Task: estimate the HSE06 on r2SCAN+rVV10 geometries result for an m-Hf0.5Zr0.5O2 (011) slab in vacuum (P21/c, 8 cation layers) (Hf and Zr planes interleaved one by one, +1.5% applied biaxial strain, both faces bare) (remark: not checked against measurements; the k-mesh can miss a band edge).
Answer: ionization energy of the surface with the higher vacuum level 6.93 eV, ionization energy (IE) on the side with the lower vacuum energy 6.90 eV, electron affinity (EA) at the higher-vacuum-level face 1.79 eV, χ (surface with lower E_vac) 1.77 eV and theoretical VBM–CBM gap (counting any surface states) 5.13 eV

Q: What does r2SCAN+rVV10 give for an m-ZrO2 (010) slab in vacuum (P21/c, 6 cation layers) (1 O replaced by 2 F apiece on each surface per 27 Å² cell) (remark: the same calculation in HSE06 missed its lab check; the k-mesh can miss a band edge)?
A: The average bulk-referenced IP of the two surfaces is 8.25 eV.

Task: estimate the one-shot HSE06 on r2SCAN+rVV10 orbitals and geometries result for a Pca2_1 HfO2 (100) slab in vacuum (6 cation layers) (polarization along c, chlorine substituted for oxygen 2:1 on both surfaces, 1 O replaced per surface per 25 Å² cell) (remark: not checked against measurements; the k-mesh can miss a band edge).
Answer: E_vac − E_VBM averaged over both surfaces 8.94 eV, χ (mean of both faces) 3.60 eV and theoretical VBM–CBM gap (counting any surface states) 5.34 eV